DFT results

| formula | case | method | remark | result |
|---|---|---|---|---|
| fragmentation of surface-bound Al(N(CH$_3$)$_2$)(CH$_3$) into Al(CH$_3$) and N(CH$_3$)$_2$ adsorbates on the aluminum-terminated (110) facet of Al$_3$Ti | - | rev-vdW-DF2 | this method puts whole depositions too far uphill | surface reaction energy ΔE, each adsorbate in its own cell 0.24 eV |
| gas-phase reaction RuOF4 → RuOF3 + F | - | a collision-limit estimate on ωB97M(2)//PBE0-D3(BJ) with Lindemann falloff | not checked against measurements | decadic logarithm of the maximum rate coefficient in s⁻¹ at 300 °C in 100 Pa of N$_2$ -9.9 |
| amorphous HfO2 with 6.7 OH per nm² | reaction [C4H4N]* + HfCl4 → Cl* + [C4H4N]HfCl3 at a full inhibitor layer of pyrrole (bound by pyrrole + OH* → C4H4N* + H2O; 3.3 per nm²), 1.19 nm² cell | HSE06-D3(BJ)//r2SCAN+rVV10 | not checked against measurements; in the adsorbed product the ligand only bridges to the surface; one patch of a glass that a learned potential made; other bonds change too | adsorbed-product state energy with respect to the isolated reactants -1.13 eV |
| amorphous Si$_3$N$_4$ surface with 4.3 NH$_2$ nm⁻² and 4.3 NH nm⁻² | WOCl4 adsorbed, 1.16 nm² cell | r2SCAN+rVV10 | not checked against measurements; includes a surface proton's move; one patch of a glass that a learned potential made; the slab has a lower form | adsorption energy for molecular (undissociated) adsorption, negative if favourable -1.95 eV |